First-principles data

r2SCAN+SOC predicts that the Ru₅Ir(10-10) surface (space group P-62m, No. 189) (slab thickness = 16.2 Å) has a specific surface energy of 3.68 J/m2.
HSE06 predicts that the Ti₂V₃C₄(001) surface (space group C2/m, No. 12) (slab thickness = 6.3 Å) has a work function of 3.06 eV.
HSE06 predicts that the Nb₅Ru₆Pd(010) surface (space group Immm, No. 71) (slab thickness = 10.1 Å) has a calculated bandgap energy of 0.00 eV.
HSE12s predicts that the RuPt₅Pd₄(110) surface (space group P4/mmm, No. 123) (slab thickness = 5.8 Å) has a work function of 5.34 eV.
HSE06 predicts that Co₃SiGe₃ (space group Cm, No. 8) has a calculated bandgap energy of 0.00 eV.
HSE06 gives neutral antisite Te on the S sublattice in La₂ScTe₂S₂ (space group I4/mmm, No. 139) (relative to the pure elements, supercell of 35 atoms) (remark: doubtful: it includes the strain energy of another functional's geometry) an E_form of 2.33 eV.
LAK predicts that SnO2 (space group I41/amd) (remark: doubtful) has a directional harmonic mean hole mass ⟨1/mh*⟩⁻¹ of 3.114 m0.
HSE06 predicts that neutral interstitial Pd in Ti₂Pd₂InSb (space group Fdd2, No. 43) (relative to the pure elements, supercell of 24 atoms) (remark: doubtful: it includes the strain energy of another functional's geometry) has an E_form of -0.41 eV.
HSE06 predicts that the Hf₂Zr₂VN₅(110) surface (space group C2/m, No. 12) (slab thickness = 11.9 Å) has a magnetic moment per atom of 0.11 μB per atom.
HSE06 gives the AuAl₈(001) surface (space group I4/mmm, No. 139) (slab thickness = 4.0 Å) a D(E) averaged from about 0.2 eV below to about 0.2 eV above EF of 0.359 states/eV per atom.
SevenNet-0 (machine-learned potential) gives the Ni₂Au₃CuSn₆(11-20) surface (space group P-31m, No. 162) (slab thickness = 7.2 Å) a specific surface energy of 0.49 J/m2.
GAM predicts that a Mn atom occupying a Si lattice site in Ru₂Si (space group Pnma, No. 62) (on 1 of 8 sublattice sites) has a D(E) averaged from about 0.4 eV below to about 0.4 eV above EF of 0.816 states/eV per atom.